According to DFT (r2SCAN), LaYNi2C4 [Amm2] has a net magnetization of 0.00 Bohr magnetons per atom.
At the DFT (r2SCAN) level, tetragonal BiBaF5 [P4/nmm] shows a net magnetization of 0.00 Bohr magnetons per atom.
At the HSE06+D3 level, CuAuS [Cmme] shows a net magnetization of 0.00 Bohr magnetons per atom.
According to DFT (r2SCAN), orthorhombic IrLa2Si [Pmn21] has a net magnetization of 0.00 Bohr magnetons per atom.
At the r2SCAN+rVV10 level, tetragonal CaLi2SiS4 [I-42m] shows a net magnetization of 0.00 Bohr magnetons per atom.
At the DFT-PBE level, tetragonal UScSr2O6 [I4/m] shows a net magnetization of 0.10 Bohr magnetons per atom.
According to r2SCAN+rVV10, KNa5Bi2 [R-3m] has a net magnetization of 0.00 Bohr magnetons per atom.
At the DFT (r2SCAN) level, Rb2UPoO6 [Fm-3m] shows a net magnetization of 0.00 Bohr magnetons per atom.
According to r2SCAN+rVV10, orthorhombic Cd7Cs2Te8 [C222] has a net magnetization of 0.00 Bohr magnetons per atom.
At the DFT (r2SCAN) level, orthorhombic InSr2F7 [Aem2] shows a net magnetization of 0.00 Bohr magnetons per atom.
At the DFT (r2SCAN) level, tetragonal CaO4 [I4/mcm] shows a net magnetization of 0.00 Bohr magnetons per atom.
According to DFT (r2SCAN), rhombohedral MgPdC2N2 [R-3m] has a net magnetization of 0.00 Bohr magnetons per atom.
According to r2SCANh, orthorhombic LuBO3 [Cmc21] has a net magnetization of 0.00 Bohr magnetons per atom.
At the DFT (r2SCAN) level, Ac2Ir2In [C2/c] shows a net magnetization of 0.00 Bohr magnetons per atom.
According to r2SCAN+D4, orthorhombic AuBr [Cmme] has a net magnetization of 0.00 Bohr magnetons per atom.
According to DFT (r2SCAN), tetragonal PbPt8 [I4/mmm] has a net magnetization of 0.00 Bohr magnetons per atom.
At the r2SCAN+D4 level, Ga2Te5 [I4/m] shows a net magnetization of 0.00 Bohr magnetons per atom.
At the DFT (r2SCAN) level, hexagonal CuBaSi [P63/mmc] shows a net magnetization of 0.00 Bohr magnetons per atom.
According to DFT-PBE, trigonal TiS2 [P-3m1] has a net magnetization of 0.00 Bohr magnetons per atom.
According to r2SCAN+U+rVV10, monoclinic Fe2K3Br2Cl7 [C2] has a net magnetization of 0.00 Bohr magnetons per atom.
At the DFT-PBE level, cubic Pt4Cu3CaO12 [Im-3] shows a net magnetization of 0.15 Bohr magnetons per atom.
According to r2SCAN+rVV10, tetragonal Sr3Ba2O5 [I4/mmm] has a net magnetization of 0.00 Bohr magnetons per atom.
According to DFT (r2SCAN), LiY2CuGe2 [P21/m] has a net magnetization of 0.00 Bohr magnetons per atom.
According to r2SCAN+U, tetragonal TcVPb2O6 [P4/nbm] has a net magnetization of 0.00 Bohr magnetons per atom.